compound & symmetry & functional & formation enthalpy [eV/atom] \\
\hline
Hf$_3$TlTe$_2$ & P4/mmm & r2SCAN+rVV10 & -0.53 \\
SnRhTm & P$\bar{6}$2m & r2SCAN & -0.98 \\
GaRu$_3$As$_2$ & Pnma & r2SCAN+rVV10 & -0.28 \\
RuCoTe$_4$ & P2$_1$/c & r2SCAN & -0.24 \\